At the DFT (PBE) level, C15 YFe2 (Fd-3m, cubic) (-4.5% biaxial strain in the (111) plane) (remark: doubtful) shows an energy difference ΔE with respect to the unstrained lattice of 40.87 meV atom⁻¹.